First-principles data

Within HSE06, indium substituting for gallium next to a nitrogen vacancy (InGa–VN) in wurtzite gallium nitride (P63mc) (charge 0, spin 1/2, about Cs symmetry, nucleus: Ga with 3 N at 1.93 to 1.97 Å, 3.32 Å from the atom with the most spin, mean of 2 alike) is found to have a C_Q(⁶⁹Ga) of 34.8 MHz, an asymmetry parameter of the electric-field-gradient (EFG) tensor of 0.37, an integrated spin magnetization in the atom's Voronoi volume of 0.128 electrons, a net s-electron spin within the atom's projector augmented-wave sphere of 0.029 electrons, a p-orbital spin population in the atom's PAW sphere of 0.037 electrons and a d-orbital spin population in the atom's PAW sphere of 0.006 electrons.